Simulation summary

compound	symmetry	system	method	density of states within about 0.4 eV of the Fermi level [states/eV per atom]	spin polarisation near the Fermi level [%]	net spin moment of the cell [μB]	largest spin moment on one atom [μB]
Fe4Mn	R-3m	Zn-for-Mn substitution, 1 in 7	PBEsol	1.095	38.59	62.86	2.157